Simulation summary

At the r2SCAN+U level, ScTaVO6 (P4_2nm) shows a net magnetization of 0.12 T.